Simulation summary

We ran PBEsol+DMFT on TaRhAl5 (#123) and found that its largest lasting moment of a d shell in the paramagnet is 0.000 μB, its largest instantaneous moment of a d shell is 1.067 μB and its mass enhancement of the quasiparticles is 1.006. When MnRu2In3 (P4/mmm) is calculated with PBEsol+DMFT, the largest lasting moment of a d shell in the paramagnet is 3.266 μB and the largest instantaneous moment of a d shell is 3.450 μB. We ran PBEsol+DMFT on Co4Ni3Pd (#187) and found that its largest lasting moment of a d shell in the paramagnet is 1.065 μB, its largest instantaneous moment of a d shell is 1.700 μB and its mass enhancement of the quasiparticles is 2.557. When WMoCo8Al2 (#156) is calculated with PBEsol+DMFT, the largest lasting moment of a d shell in the paramagnet is 0.374 μB, the largest instantaneous moment of a d shell is 1.784 μB and the mass enhancement of the quasiparticles is 1.486. We ran PBEsol+DMFT on YFe2Al2 (#139) and found that its largest lasting moment of a d shell in the paramagnet is 1.049 μB, its largest instantaneous moment of a d shell is 1.987 μB and its mass enhancement of the quasiparticles is 2.455. We ran PBEsol+DMFT on GeTi2C2Sn (#119) (on the lattice of GeSi2C2Sn) and found that its largest lasting moment of a d shell in the paramagnet is 0.090 μB, its largest instantaneous moment of a d shell is 1.525 μB and its mass enhancement of the quasiparticles is 1.100. We ran PBEsol+DMFT on RhAgPtNiAl4 (Pmmm) and found that its largest lasting moment of a d shell in the paramagnet is 0.044 μB, its largest instantaneous moment of a d shell is 1.077 μB and its mass enhancement of the quasiparticles is 1.070. When CoPtCuAl3 (#25) is calculated with PBEsol+DMFT, the largest lasting moment of a d shell in the paramagnet is 1.547 μB, the largest instantaneous moment of a d shell is 1.813 μB and the mass enhancement of the quasiparticles is 5.125.